InAl2As3 in I-4m2, on the lattice of InAl2Sb3 | PET-MAD-S 1.6+D3(BJ) (machine-learned potential) (remark: without LO-TO splitting) | highest phonon wavenumber at q = 0 (without LO–TO splitting) 306 1/cm
hexagonal Pb1 Pt6 Si2 in P-62m, No. 189 | PET-OMAD-S (machine-learned potential) (remark: without LO-TO splitting) | highest phonon wavenumber at q = 0 (without LO–TO splitting) 365 1/cm
LaH2F in P6/mmm | GGA-PBEsol (remark: without LO-TO splitting) | highest phonon wavenumber at q = 0 (without LO–TO splitting) 1122 1/cm
L12 Ni<sub>3</sub>Pt | GGA-PBE (remark: without LO-TO splitting) | highest phonon wavenumber at q = 0 (without LO–TO splitting) 246 1/cm
cubic Ni1 V2 in Fm-3m, No. 225 | SevenNet-l3i5 (machine-learned potential) (remark: without LO-TO splitting) | highest phonon wavenumber at q = 0 (without LO–TO splitting) 287 1/cm
trigonal ordered Cd<sub>0.5</sub>Hg<sub>0.5</sub>Te in P3m1, No. 156, at 1 GPa | PW91 (remark: without LO-TO splitting) | highest phonon wavenumber at q = 0 (without LO–TO splitting) 146 1/cm
Se2 Zr1, ultrathin sheet | GGA-PBEsol (remark: without LO-TO splitting) | highest phonon wavenumber at q = 0 (without LO–TO splitting) 257 1/cm
grattarolaite (Fe<sub>3</sub>PO<sub>7</sub>), -2.25% biaxial strain in the (0001) plane | r²SCAN (remark: not the ground state; without LO-TO splitting) | highest phonon wavenumber at q = 0 (without LO–TO splitting) 1056 1/cm